Simulation summary

KBr$_{3}$ (001) in P-1, triclinic, thickness t = 21.0 Å by DFT-PBEsol → mean distance to the nearest neighbour 2.733 Å, distance between the film's outermost nuclei 19.94 Å, shortest distance between two atoms 2.525 Å
MgSb2F8 in C2/m, sheet, 2 layers by HSE06+D3 → mean distance to the nearest neighbour 1.991 Å, height between the outermost atoms 7.966 Å, mean spacing of the layers 5.017 Å
LaTlSeTe in R3m, (11-20) surface, 11.2 Å film by DFT-HSE06 → mean distance to the nearest neighbour 3.036 Å, distance between the film's outermost nuclei 9.279 Å, shortest distance between two atoms 2.810 Å
TiVAl2, (100) film, about 8 Å thick ({110} on the underlying tetragonal axes), with Ga for the outermost Al by DFT-PBEsol → mean distance to the nearest neighbour 2.662 Å, height between the outermost atoms 5.761 Å, distance from a replaced site to the nearest atom of the rest of the film 2.702 Å